Calculated properties

At the DFT (r2SCAN) level, Hg3SnS2Te2 (space group P3m1) (at 6 GPa) (remark: without LO-TO splitting) shows a highest Γ-point phonon frequency of 268 cm-1.

According to PET-OMat-S (machine-learned potential), Hf2CoCu (space group Fm-3m) (remark: without LO-TO splitting) has a highest Γ-point phonon frequency of 155 cm-1.

At the MACE-MPA-0 (machine-learned potential) level, Ga2Al2P3Sb (space group R3m) (+2.25% shear strain between [0001] and [1-100]) (remark: without LO-TO splitting) shows a highest Γ-point phonon frequency of 435 cm-1.

According to DFT (r2SCAN), LaRh2Zn3 (space group P6/mmm) (+2% uniaxial strain along [1-100], other dimensions held) (remark: without LO-TO splitting) has a highest Γ-point phonon frequency of 232 cm-1.